Computed values

formula & space group & case & method & remark & result \\
\hline
aqueous cleavage of the Sn-O bond of Sn(CH3)(OH)2-OSn(OH)2CH3 (a cluster model of a tin-oxo resist) by oxalic acid & - & 3 further explicit waters, etchant at 1 mol/L, an alternative to the lowest path found, a path on which the metal first binds the new group & LC-ωPBE-D3(BJ)/SMD//B3LYP-D4 & this method missed its lab check; rough, as a constrained structure stands in for a saddle; the metal has fewer neighbors than in many solids, so may react far more easily than its film; the metal may hold too few waters; ωB97M-V's barriers on metals are below measured ones; forms with a further bridge, which can be much lower, were left out & overall free-energy barrier ΔG‡ (25 °C, largest climb from the reactants or any earlier minimum) 37.6 kJ mol⁻¹ \\
CH$_2$NH$_2$* → CH$_2$* + NH$_2$* on Ru(10$\bar{1}$5) & - & - & harmonic transition-state theory on optB88-vdW//rev-vdW-DF2 & the same calculation in rev-vdW-DF2 missed its lab check on barriers & decadic logarithm of the forward rate coefficient in s⁻¹ at 200 °C 3.0; decadic logarithm of the forward rate coefficient in s⁻¹ at 300 °C 4.9; decadic logarithm of the forward rate coefficient in s⁻¹ at 400 °C 6.2; log10 of the reverse reaction rate per site in s⁻¹ at unit coverages and 300 °C -1.1 \\
CuCl$_2$(001) & - & reaction CuBr* + Cl* + HBr(g) → CuBr2* + HCl(g) at a top Cu atom (originally bonded to 4 Cl), 1.67 nm² cell & r2SCAN+rVV10 & not checked against measurements; a lower magnetic state may exist & ΔE$_{uptake}$ of the ligand -0.14 eV \\
Mo((CH3)3CN)2(N(CH3)2)2 adsorbed on Mo/N-terminated β-Mo2N(001) & - & - & detailed balance with unit sticking on r2SCAN+rVV10//rev-vdW-DF2 & the same calculation in rev-vdW-DF2 missed its lab check on binding energies & log10 of the thermal desorption rate constant k$_{des}$ in s⁻¹ at 200 °C -41.4; log10 of the thermal desorption rate constant k$_{des}$ in s⁻¹ at 300 °C -29.8; log10 of the thermal desorption rate constant k$_{des}$ in s⁻¹ at 400 °C -21.8 \\
gaseous Ni(O2CH)2 & - & name: bis(formato)nickel & B2GP-PLYP-D3(BJ)//ωB97X-D3(BJ) & not checked against measurements & vertical detachment energy (VDE) of the anion 2.67 eV \\
MgO & - & Nb$_\text{Mg}$ center, in its lowest form at each charge & r²SCAN & not checked against measurements & relaxation volume in charge state +2 with the Fermi level at the valence band maximum 8.6 Å³; relaxation volume ΔV$_{rel}$ of the +2 charge state, Fermi energy at the conduction band edge 28.2 Å³ \\
Si-site vacancy near SiO$_2$ on Si(001), model #3 & - & 8.8 Å into the Si from interface 2, at a site bonded to 4 Si & HSE06 & one site in one model; this method missed its lab check & Fermi contact coupling of 29Si at the atom carrying the most spin, charge state +1 -258.7 MHz \\
bare Co(0001) & - & O atom (in C5MoO5; bonded to C and Mo) of reacted Mo(CO)6 (split into C5MoO5 (on Co) and CO (on Co)), coverage 1.19 per nm² & r2SCAN ΔSCF on r2SCAN+rVV10 geometries & not checked against measurements; other products may be lower & chemical shift ΔE$_b$ of the O 1s photoelectron line against C-bonded O in Mo hexacarbonyl vapour, on adding the substrate's work function before adsorption -3.67 eV; initial-state part of the O 1s shift (relative to O bonded to C in gaseous hexacarbonylmolybdenum, after adding the adsorbate-free surface's work function) -0.79 eV; final-state (screening) part of the O 1s shift (relative to O bonded to C in gaseous hexacarbonylmolybdenum, after adding the adsorbate-free surface's work function) -2.88 eV \\
the gas-phase dissociative electron attachment e⁻ + GeHMeCl → GeHCl + CH3⁻ & - & - & B2GP-PLYP-D3(BJ)//ωB97X-D3(BJ) & not checked against measurements & thermochemical threshold at 0 K 1.81 eV \\
H2S adsorbed on hydroxylated monoclinic ZrO2(001), with 7.5 bridging OH per nm² & - & coverage 0.93 per nm², intact & r2SCAN+rVV10 & - & d$_{min}$(S_ads-Zr_surf) 2.99 Å; closest H···S hydrogen-bonding contact, surface O-H as donor 2.58 Å; largest Δd(S-H) on adsorption 0.004 Å \\
dissociative electron attachment to gas-phase SiFI$_2$ yielding SiFI⁻ + I & - & - & r2SCAN-D4//ωB97X-D3(BJ) & not checked against measurements & thermochemical threshold at 0 K 0.39 eV \\
isolated F adatom on Al(111) & - & - & RPBE & not checked against measurements & atomic adsorption energy with respect to the isolated atom (negative means binding) -4.950 eV \\
H atom transfer from adsorbed SiH$_3$ to the Si-terminated (112) surface of tetragonal WSi$_2$, leaving SiH$_2$* & - & - & rev-vdW-DF2 & not checked against measurements & reaction energy at infinite separation of the adsorbed species -0.42 eV \\
IrSi & Pnma & interstitial Ir & r²SCAN & this method missed its lab check on diffusion in compounds; the perfect crystal would probably distort at 0 K; a lower path may exist; the crystal distorts easily, so it may depend on the cell & energy barrier for migration in the a direction, E$_m$ 2.18 eV; migration energy along the c axis 2.18 eV \\
an isolated pair of neutral B and Hf atoms & - & lowest electronic state found, relative to the separate atoms & scalar-relativistic MP2 & not checked against measurements; lacks spin-orbit coupling, which matters here & pair interaction energy at an interatomic distance of 1.5 Å 1.308 eV; pair interaction energy at an interatomic distance of 1.8 Å -1.935 eV \\
AlN & - & C$_\text{i}$ center, charge 0, spin 1, about Cs symmetry, nucleus: Al with 4 N at 1.81 to 1.87 Å, 2.81 Å from the atom with the most spin & r2SCAN on HSE06 geometries & the ground state is unsure; the isotropic part lacks core polarization & ²⁷Al isotropic hyperfine coupling constant 41.0 MHz; axial part b of the aluminum-27 hyperfine interaction (A∥ = A$_{iso}$ + 2b) 3.80 MHz \\
BH$_3$* dissociation to BH$_2$* + H* at the (111) surface of copper & - & - & rev-vdW-DF2 & this method missed its lab check & transition-state energy relative to the adsorbed reactant 0.64 eV; transition-state energy relative to the gas-phase reactant -0.79 eV \\
TiN & #225 & step edge parallel to [010] between (100) terraces, unreconstructed, one layer high, from the vicinal (301) surface with terraces 6.3 Å wide & PBEsol & - & reduction in step energy per period due to relaxation 440 meV; total coordination deficit per step period relative to the terraces (r$_{cut}$ = 2.53 Å) 2; unit cell length along the step edge 4.21 Å; step height h 2.11 Å \\
Al$_2$La & #227 & 0.2 at.% excess Al & PBEsol + transition-state theory with r2SCAN vibrations & the same calculation in r2SCAN missed its lab check on diffusion in compounds; a lower path may exist & Arrhenius activation energy of the La net-transport diffusion coefficient (not the tracer one) at 300 °C 1.18 eV; log₁₀ of the La diffusivity for net mass transport (not the tracer diffusivity) in cm²/s at 100 °C -21.3; log₁₀ of the La diffusivity for net mass transport (not the tracer diffusivity) in cm²/s at 300 °C -15.7; log₁₀ of the La diffusivity for net mass transport (not the tracer diffusivity) in cm²/s at 400 °C -14.1 \\
AlFI* dissociation to AlI* + F* on the CoAl(110) surface exposing both Al and Co & - & - & harmonic transition-state theory on RPBE//rev-vdW-DF2 & a bond is so stretched that an adsorbate may be little more than its pieces & decadic logarithm of the forward rate coefficient in s⁻¹ at 200 °C -1.0; decadic logarithm of the forward rate coefficient in s⁻¹ at 300 °C 1.4; decadic logarithm of the forward rate coefficient in s⁻¹ at 400 °C 3.1 \\
gas-phase ion-pair formation e⁻ + c-C3F6O → C2F3O⁺ (SMILES F[C]1OC1(F)F) (rearranged) + CF3⁻ + e⁻ & - & parent molecule: hexafluoropropylene oxide & PBE0-D3(BJ)//ωB97X-D3(BJ) & not checked against measurements & thermochemical threshold at 0 K 10.53 eV \\
monoclinic HfO2 & P21/c & interstitial Ni, charge +3, spin 1/2, about C1 symmetry, nucleus: O with 1 Ni at 1.83 Å and 3 Hf at 2.18 to 2.22 Å, 1.83 Å from the atom with the most spin, the lower in isotropic coupling's size of 2 such & r2SCAN on HSE06 geometries & in a test radical the isotropic part was over 25% off the all-electron value & ¹⁷O isotropic hyperfine coupling constant -3.29 MHz; ¹⁷O axial hyperfine parameter b with A∥ = a + 2b 4.48 MHz \\
CH$_2$CCCHCHCHCO* dissociation to CH$_2$CCCHCHCHC* + O* at the (211) surface of rhodium & - & - & RPBE//rev-vdW-DF2 & not checked against measurements & reaction energy at infinite separation of the adsorbed species -0.33 eV \\
0.5 ML O(3-fold hollow)/Mo(110)-(2×1) & - & F atom (bonded to 3 Mo of the surface; one of 2 alike) of reacted MoF6 (split into F4Mo (on Mo and O) and 2 × F (on Mo)), coverage 0.89 per nm² & r2SCAN on r2SCAN+rVV10 geometries & other products may be lower & F Bader charge (ground state) -0.70 e; net Bader charge of the core-ionized fluorine atom, core-hole charge included -0.06 e; Bader electrons gained by the adsorbate upon core-hole creation (overestimates the charge transfer) 0.42 \\
polar orthorhombic (Pca21) ZrO2 with Ba on 3.12% of the cation sites and compensating vacancies on 1.56% of the O sites & - & stress-free, one quasi-random Zr31BaO63 cell, uniform polarization reversal with the polar and spacer layers swapping roles & r²SCAN & the same calculation in r2SCAN+rVV10 missed its lab check; real films switch at far lower fields & forward intrinsic coercive field (maximum-slope estimate from the switching path) 9.0 MV/cm; intrinsic switching field from the maximum slope of the energy path, backward 7.3 MV/cm \\
gaseous IrMe(CO)2⁺ & - & cation of: dicarbonyl(methyl)iridium & ωB97M-V//ωB97X-D3(BJ) & - & ground-state multiplicity 2 \\
NiCl$_2$(10$\bar{1}$4) & - & reaction Ni(OH)* + Cl* + H2O(g) → Ni(OH)2* + HCl(g) at a top Ni atom (originally bonded to 5 Cl), 1.44 nm² cell & RPBE//r2SCAN+rVV10 & not checked against measurements & ΔE$_{uptake}$ of the ligand 0.38 eV \\
YAG (Y$_3$Al$_5$O$_{12}$) & - & B$_\text{Y}$ center & r²SCAN & - & distance between B and its nearest neighbor O in the -2 charge state 1.43 Å; off-centre displacement of the B atom at charge -2 1.60 Å \\
F occupying the oxygen site in amorphous 4:1:1 In-Ga-Zn oxide & - & charge -1, as a fluoride ion, with two electrons trapped near it, with F bonded to In at 2.18 Å, In at 2.19 Å, In at 2.23 Å & r²SCAN & a learned potential made the glass; in a larger cell the conduction band may take its electrons & highest harmonic wavenumber of the defect with the host atoms frozen 357 1/cm; Bader charge q$_{Bader}$ of that F -0.79 e \\
SiO$_2$(101) (α-cristobalite, 4.9 single silanols/nm²) & - & band of the bend of OH bonded to Hf and Si (mixed with the bend of OH bonded to Si; motion of the slab's own bonds; the higher in wavenumber of 2 such; 2 modes per cell) at the reacting site before the step Hf-O-H* + ZrCl4 → Hf-O-ZrCl3* + HCl (earlier: HfCl4 binds at O-H and loses Cl as HCl, then H2O replaces the grafted group's Cl with OH, releasing HCl (three times)), 1.6 nm² cell & r2SCAN+rVV10 & such values missed their lab check in r2SCAN+rVV10 & ν̃_harm of the band's lowest-wavenumber component 996 1/cm; harmonic wavenumber of the highest mode in the band 1015 1/cm; harmonic wavenumber for polarization perpendicular to the surface 996 1/cm; harmonic wavenumber for an electric field parallel to the surface 1005 1/cm \\
gaseous W(PH3) & - & name: (phosphine)tungsten & ωB97M-V//ωB97X-D3(BJ) & not checked against measurements & E(neutral) − E(anion) at the rearranged anion geometry 1.45 eV \\
CH$_4$* dissociation to CH$_3$* + H* on the NiSi(111) surface exposing both Ni and Si & - & - & r2SCAN+rVV10//rev-vdW-DF2 & not checked against measurements & reaction energy at infinite separation of the adsorbed species -1.16 eV \\